Simulation summary

1. (-111) surface of monoclinic HfO2, hydroxylated with 2.3 terminal and 2.3 bridging OH groups per nm², after exchange of OH for Br at 0.8 per nm², recoil ejection of Hf from the surface, kick along the outward normal to the Hf atom, which has 6 Hf-O and 1 Hf-Br bonds to the surface and lies 2.12 Å below the highest atom, 1.31 nm² cell at 0 K, one trajectory after a recoil of 22.12 eV: r2SCAN molecular dynamics gain in potential energy (at 147.75 fs) 13.43 eV, gain in potential energy (at 203.33 fs) 15.61 eV, gain in potential energy (at 245.93 fs) 13.97 eV
2. clean (100) surface of copper, recoil ejection of Cu from the surface, kick 25° from the outward normal at a random open azimuth to the Cu atom, which has 8 Cu-Cu bonds to the surface and is outermost, 1.01 nm² cell at 0 K, one trajectory after a recoil of 6.872 eV: r2SCAN molecular dynamics (remark: may be off, as the trajectory didn't conserve energy well) gain in potential energy (at 12.98 fs) 0.54 eV, gain in potential energy (at 25.57 fs) 1.28 eV, gain in potential energy (at 38.93 fs) 1.91 eV, gain in potential energy (at 55.57 fs) 2.59 eV, gain in potential energy (at 73.52 fs) 3.21 eV, gain in potential energy (at 92.99 fs) 3.73 eV
3. clean Mo(110) + 1.2 Cl/nm², recoil ejection of MoCl from the surface, kick along the outward normal to the group MoCl as a whole with ligands that it shared with its neighbours, which has 10 Mo-Mo and 2 Cl-Mo bonds to the surface and whose Mo lies 1.92 Å below the highest atom, 0.84 nm² cell at 0 K, one trajectory after a recoil of 9.083 eV: r2SCAN molecular dynamics gain in potential energy (at 15.28 fs) 1.09 eV, gain in potential energy (at 31.53 fs) 2.59 eV, gain in potential energy (at 46.52 fs) 3.74 eV, gain in potential energy (at 66.53 fs) 4.84 eV, gain in potential energy (at 90.99 fs) 5.85 eV, gain in potential energy (at 116.7 fs) 6.86 eV